* H in an interstitial site of the Σ3 (111)[1-10] symmetrical tilt boundary in CsCl-structured NiAl, one segregated atom for every 0.57 nm² of boundary: PBEsol (remark: not checked against measurements) lowest segregation energy relative to an interstitial site in bulk NiAl (negative = favored) -0.61 eV
* interstitial B at the coincidence interface of NiAl(110) with Ru(0001), one solute atom per 0.93 nm², matched at 8:15 surface cells, rotated by 30°, Ru strained by -0.2% and -2.2%: PBEsol (remark: not checked against measurements; an idealized interface, with no sites tried inside the Ru) lowest segregation energy relative to an interstitial site in bulk NiAl (negative = favored) -3.13 eV
* interstitial B at the coincidence interface of NiAl(110) with O-terminated α-quartz SiO2(0001), one solute atom per 1.74 nm², matched at 15:8 surface cells, rotated by 30°, SiO2 strained by 2.9% and 0.8%: r2SCAN (remark: not checked against measurements; an idealized interface, with no sites tried inside the SiO2; the partner has distorted) lowest segregation energy relative to an interstitial site in bulk NiAl (negative = favored) -3.26 eV
* interstitial C at the metastable form of the coincidence interface of NiAl(110) with N-terminated wurtzite AlN(000-1), most stable interstitial site, one solute atom per 0.93 nm², matched at 8:11 surface cells, rotated by 12.4°, AlN strained by 3.7% and -2.7%: r2SCAN (remark: not checked against measurements; an idealized interface, with no sites tried inside the AlN; the clean interface may be only metastable) ΔE_seg (bulk interstitial reference in NiAl, negative = segregation favored) -2.20 eV
* interstitial C at the coincidence interface of NiAl(110) with two sheets of graphene, most stable interstitial site, one solute atom per 1.04 nm², matched at 9:20 surface cells, rotated by 30°, graphene strained by 0.8% and -1.2%: r2SCAN+rVV10 (remark: not checked against measurements; an idealized interface, with no sites tried inside the graphene) ΔE_seg (bulk interstitial reference in NiAl, negative = segregation favored) -2.17 eV
* interstitial H at the coincidence interface of NiAl(110) with bcc Ta(110), one solute per 0.70 nm² of interface, lattice-matched at 2:3 surface cells with a 0° twist, mismatch strain of 0.1% and 0.1% taken up by Ta: PBEsol (remark: not checked against measurements; an idealized interface, with no sites tried inside the Ta) lowest segregation energy relative to an interstitial site in bulk NiAl (negative = favored) -1.00 eV
* interstitial B at the coincidence interface of NiAl(110) with Si-terminated 3C-SiC(111), minimum-energy interstitial site, 1 solute atom/1.16 nm², supercell matching 10:14 surface cells, rotation θ = 10.9°, ε(SiC) = 1.4%, -0.6%: r2SCAN (remark: not checked against measurements; an idealized interface, with no sites tried inside the SiC) ΔE_seg (bulk interstitial reference in NiAl, negative = segregation favored) -2.93 eV
* interstitial F at the NiAl(110)/Ta-terminated WC-type TaN(0001) interface, one solute atom per 1.51 nm², with TaN strained 1.5% and -0.6% to fit a 13:20 surface-cell match at 16.1° rotation: r2SCAN (remark: not checked against measurements; an idealized interface, with no sites tried inside the TaN) lowest segregation energy relative to an interstitial site in bulk NiAl (negative = favored) -1.49 eV